DFT results

formula; space group; system; theory; volume per atom [Å^3/atom]
SbB2N3; P63/mmc; -; rev-vdW-DF2; 12.6
PbSi4C5; I-4, No. 82; -; GFN1-xTB (tight binding); 12.1
Ba2GaTaO6; P4/mmm, No. 123; +1.2% (100) biaxial strain; PBE+rVV10L; 13.8
AlI3O9; P63, No. 173; -; DFT (PBE); 14.8